At the DFT (r2SCAN) level, La2IrZn in Amm2 shows a mean imaginary dielectric constant ε₂ due to interband transitions at wavelengths of 800 to 2500 nm of 38. At the DFT (r2SCAN) level, Mn5Pd6Ge in C2/m shows an E_form of -0.5 eV atom⁻¹. At the DFT (r2SCAN) level, Sr2Cu2SbP in P-6m2 shows a Cu 3d orbital occupancy per atom of 9.8, a centre of gravity of the occupied Cu 3d states with respect to the Fermi energy of -3.57 eV, a Sb 5s orbital occupancy per atom of 1.7, a centre of gravity of the occupied Sb 5s states with respect to the Fermi energy of -10.14 eV, a Sb 5p orbital occupancy per atom of 4.7 and a centre of gravity of the occupied Sb 5p states with respect to the Fermi energy of -3.12 eV. At the r2SCAN+rVV10 level, Y8GaGe3Te4 in R-3m shows a DOS(E_F) of 0.40 per eV per atom. At the DFT (r2SCAN) level, perovskite ScRhO3 shows a density of states effective mass for electrons of 6.4 m₀, a N_c at 300 K of 4.1e+20 cm^-3, an energy separation between the two lowest conduction bands of 0.00 eV, an effective mass (holes) of 2.3 m₀, a density-of-states mass m_d* for holes of 4.1 m₀ and a N_V (300 K) of 2.1e+20 cm^-3. At the DFT (r2SCAN) level, Y2Pd3ZnGa4 in P-4m2 shows a Bader partial charge averaged over Y sites of 1.78 e, a Bader partial charge averaged over Pd sites of -1.16 e, a Bader partial charge averaged over Zn sites of -0.08 e and a Bader partial charge averaged over Ga sites of 0.00 e. According to r2SCAN+rVV10 shifted to the HSE06 gap, BaS3 in P21212 has a computed excess of the optical onset over the energy gap of 0.15 eV, an energy at which direct absorption first reaches 10 per micrometre of 2.77 eV, a direct contribution to the absorption coefficient at 589 nm of 0.76 per μm and an ideal solar cell efficiency for a 0.5 μm thick absorber with direct absorption only of 17.6 %. According to DFT (r2SCAN), CuRh2Se4 in C2/m has a volume of 19 Å^3/atom. According to DFT (r2SCAN), Hf15Zr in P-6m2 has a 400–700 nm absorption cross section per volume of a sphere in water in the small-particle limit of 11 μm²/μm³ and a 700–1350 nm absorption cross section per volume of a sphere in water in the small-particle limit of 4.5 μm²/μm³. At the DFT (r2SCAN) level, Cs2SrNpO6 in Fm-3m shows a magnetization M of 0.1 μB/atom. At the DFT (r2SCAN) level, Pb2AuNpO8 in C2/m shows a site-projected magnetic moment of Np of 0.91 μ_B. At the DFT (r2SCAN) level, Ca3Pd3Zn2 in Cmcm shows an interband contribution to ε_2 at 0.5 eV of 76, an interband contribution to ε_2 at 0.75 eV of 56, an interband contribution to ε_2 at 1 eV of 31, an interband contribution to ε_2 at 1.25 eV of 27, an interband contribution to ε_2 at 1.5 eV of 21 and an interband contribution to ε_2 at 2 eV of 11. At the r2SCAN+U level, PbMgNiO4 in Imma shows an average spin moment per Ni atom including induced moments of 2 μ_B. At the DFT (r2SCAN) level, Zr2Co5B4 in Fmmm shows a NN Co–B separation of 1.94 angstrom and a NN Zr–B separation of 2.64 angstrom. At the DFT (r2SCAN) level, SrScZn4 in P6/mmm (remark: metallic, and in good metals electrons carry most of the heat) shows a B/G ratio of 1.60, a speed of sound (longitudinal) of 4.51 km s⁻¹, a transverse sound velocity of 2.63 km s⁻¹, a mean sound speed of 2.92 km s⁻¹, a θ_Debye of 316 K and a κ_ph,min of 0.72 W/m·K. According to DFT (r2SCAN), NaTaSiO5 in C2/c has a density of states effective mass for electrons of 2.8 m₀, a N_c at 300 K of 1.2e+20 cm^-3, an energy separation between the two lowest conduction bands of 0.20 eV, an effective mass (holes) of 4.7 m₀, a density-of-states mass m_d* for holes of 11 m₀ and a N_V (300 K) of 9.4e+20 cm^-3. At the DFT (r2SCAN) level, Sc3RuAg2 in P4/mmm shows an elastic constant C11 of 173 GPa, an elastic constant C12 of 71.2 GPa, an elastic constant C13 of 79.9 GPa, an elastic constant C33 of 130 GPa, an elastic constant C44 of 43.8 GPa and an elastic constant C66 of 41.5 GPa. According to DFT (r2SCAN), Ca2Au2Sn in Immm has a free-carrier plasma frequency of 3.94 eV, a square root of the mean-square Fermi velocity of 7.37 ×10⁵ m/s, a λ × ρ_0 of 25.4 ×10⁻¹⁶ Ω m², an ω_p,min of 2.09 eV, a largest principal value of ω_p of 4.96 eV and a product of resistivity and electron mean free path along the most favourable axis of 18.0 ×10⁻¹⁶ Ω m². At the r2SCAN+U level, Ni2FeTi3(PO4)6 in R3 shows a splitting between the top valence band and the next same-spin band of 2.61 eV and an energy separation between the spin-up and spin-down valence-band maxima of 1.81 eV. At the DFT (r2SCAN) level, Hf3Ti2In in Cmmm shows a free-carrier plasma frequency of 2.36 eV, a square root of the mean-square Fermi velocity of 2.59 ×10⁵ m/s, a λ × ρ_0 of 24.3 ×10⁻¹⁶ Ω m², an ω_p,min of 1.82 eV, a largest principal value of ω_p of 2.65 eV and a product of resistivity and electron mean free path along the most favourable axis of 20.3 ×10⁻¹⁶ Ω m². According to r2SCAN+rVV10, Ca2As2Te in I4/mmm has an interband contribution to ε_2 at 3 eV of 2.7 and an interband contribution to ε_2 at 5 eV of 11. At the DFT (r2SCAN) level, V5W5Cr2 in C2/m shows an unscreened Drude plasma energy of 5.42 eV, a lowest principal unscreened plasma frequency of 4.94 eV, a ħω of the lowest plasmon of 11.02 eV, an absorptance averaged over the solar spectrum in the opaque limit of 36 %, a luminous transmittance of a 10 nm thick film of 16 % and a hyperbolic bandwidth of 0.00 eV. According to r2SCAN+rVV10, CH7N9 in P21/c has a NN H–N separation of 1.01 angstrom, a distance between nearest nitrogen atoms of 1.31 angstrom and a NN C–N separation of 1.33 angstrom. At the DFT (r2SCAN) level, Mg2Pt2Al in C2/c shows a Pt 5d orbital occupancy per atom of 9.3, a centre of gravity of the occupied Pt 5d states with respect to the Fermi energy of -3.74 eV, an Al 3p orbital occupancy per atom of 2.6 and a centre of gravity of the occupied Al 3p states with respect to the Fermi energy of -3.71 eV.